Calculated properties

## CsRbCa2AsSb [P4mm]
PET-OMAD-S (machine-learned potential) results
lowest optical phonon at the zone centre (negative if imaginary): 41.58 cm⁻¹

## Pt₂Mn [Immm, no. 71]
PET-OMat-S (machine-learned potential) results
remark: not the ground state
shear modulus (Hill average): 60.77 GPa
Young's modulus (Hill average): 157.0 GPa
Poisson's ratio (Hill average): 0.291
longitudinal speed of sound in a polycrystal: 3.546 km/s
transverse speed of sound in a polycrystal: 1.924 km/s
elastic Debye temperature: 259.1 K